DFT results

Formula & Symmetry & Case & Theory & Remark & Result \\
\hline
epsilon-cobalt monosilicide & - & (110)-oriented single crystal, current direction [001], completely diffuse boundary scattering at the surfaces & r2SCAN + a Boltzmann size-effect model & not checked against measurements; its bulk resistivity comes from a calculation that missed its lab check; leaves out conduction by topological surface states & 295 K resistivity of a 5 nm-thick film 200 micro-ohm cm; 295 K resistivity of a 10 nm-thick film 147 micro-ohm cm; 295 K resistivity of a 20 nm-thick film 114 micro-ohm cm \\
tetragonal BeTa$_{2}$ & I4/mcm & orientation-averaged, single crystal, diffuse surface scattering (p = 0) & PBEsol + a Boltzmann size-effect model & not checked against measurements; its bulk resistivity comes from a calculation that missed its lab check & 295 K resistivity of a 5 nm-thick film 49.4 micro-ohm cm; 295 K resistivity of a 10 nm-thick film 42.9 micro-ohm cm; 295 K resistivity of a 20 nm-thick film 39.8 micro-ohm cm; 295 K resistivity of a 50 nm-thick film 38.0 micro-ohm cm \\
CsCl-type InPd & - & monocrystalline with (001) top facet, current flow in the plane of that facet and normal to [100], zero surface specularity & r2SCAN + a Boltzmann size-effect model & not checked against measurements; its bulk resistivity comes from a calculation that missed its lab check & 295 K resistivity of a 5 nm-thick film 21.1 micro-ohm cm; 295 K resistivity of a 10 nm-thick film 15.8 micro-ohm cm; 295 K resistivity of a 20 nm-thick film 12.9 micro-ohm cm \\
FeB-type titanium monosilicide & - & (110)-oriented single crystal, current direction [001], completely diffuse boundary scattering at the surfaces & r2SCAN + a Boltzmann size-effect model & not checked against measurements; its bulk resistivity comes from a calculation that missed its lab check & 295 K resistivity of a 5 nm-thick film 48.3 micro-ohm cm; 295 K resistivity of a 10 nm-thick film 34.9 micro-ohm cm; 295 K resistivity of a 20 nm-thick film 27.5 micro-ohm cm \\